Computed values

Crystal & Case & Method & Remark & 0/-1 CTL referenced to the 4H-SiC VBM [eV] \\
\hline
a Si vacancy with 2 N in place of 2 C beside it near the interface of nitrided SiO2 on the polar faces of 4H-SiC & 3.2 Å into the 4H-SiC from interface 1, the Si face, (0001), of 4H-SiC against nitrided SiO2 & TASK & one site in one model; a broken-symmetry spin state; the same calculation in HSE06 missed its lab check & 1.10 \\